{"compound": "Pd4PtSe", "space_group": "C2/m, no. 12", "method": "MACE-MPA-0 (machine-learned potential)", "formation energy [eV per atom]": -0.07}
{"compound": "AgPbSeF", "space_group": "P4/nmm, no. 129", "system": "(001) in-plane biaxial strain of -2%", "method": "DFT-r2SCAN", "volume [Å³ per atom]": 20.0}